rVV10 gives orthorhombic BaScAgTe3 [Cmcm, no. 63] (remark: doubtful: it includes the strain energy of another functional's geometry) a formation energy from the elements of -1.09 eV per atom.
MS-B86bl gives cubic NbFe3 [Pm-3m, no. 221] a formation energy from the elements of 0.03 eV per atom.
PET-OMat-S (machine-learned potential) predicts that tetragonal ScTiAg4 [P4/mmm, no. 123] has a formation energy from the elements of -0.13 eV per atom.
r²SCAN predicts that orthorhombic Hf3Cr2In3 [Immm, no. 71] (remark: not the ground state) has a formation energy from the elements of -0.02 eV per atom.
r2SCAN+D3(BJ) predicts that PdTe2Br6 [P-1] has a formation energy from the elements of -0.56 eV per atom.
MACE-MPA-0 (machine-learned potential) predicts that orthorhombic Zr3NbO8 [Pmm2, no. 25] has a formation energy from the elements of -3.23 eV per atom.
r²SCAN gives double perovskite Ba2NiMoO6 a formation energy from the elements of -2.56 eV per atom.
rVV10 predicts that tetragonal Ni3Fe [I4/mmm, no. 139] (remark: doubtful: it includes the strain energy of another functional's geometry) has a formation energy from the elements of -0.03 eV per atom.
rev-vdW-DF2 gives trigonal WZrSTe3 [P3m1, no. 156] a formation energy from the elements of -0.54 eV per atom.
SevenNet-l3i5 (machine-learned potential) gives cubic CdRhTe [F-43m, no. 216] a formation energy from the elements of -0.26 eV per atom.
TPSS gives monoclinic Ag2HgPbS2Te2 [C2, no. 5] (remark: doubtful: it includes the strain energy of another functional's geometry) a formation energy from the elements of -0.03 eV per atom.
AM05 gives triclinic AuAlSnSe4 [P1, no. 1] (remark: doubtful: it includes the strain energy of another functional's geometry) a formation energy from the elements of -0.33 eV per atom.